When CaMnSi (P4/nmm, no. 129) is calculated with r2SCAN, the bulk modulus is 58 GPa.
When Zr2InSb3 (P-4m2, no. 115) is calculated with r2SCAN, the bulk modulus is 92 GPa.
When SrCaNiZn (R3m, no. 160) is calculated with r2SCAN+rVV10, the bulk modulus is 29 GPa.
When MgS (F-43m, no. 216) is calculated with r2SCAN, the bulk modulus is 60 GPa. In the lab, MgS (Fm-3m) shows a bulk modulus of 78.9 GPa.
We ran r2SCAN on Sc6As2P3S (C2/m, no. 12) and found that its bulk modulus is 100 GPa.
When Ti3Ga (Pmmn, no. 59) is calculated with r2SCAN, the bulk modulus is 121 GPa.
We ran r2SCAN on La2SnS5 (Pbam) and found that its bulk modulus is 78 GPa.
We ran r2SCAN on PdP3 (Im-3, no. 204) and found that its bulk modulus is 115 GPa.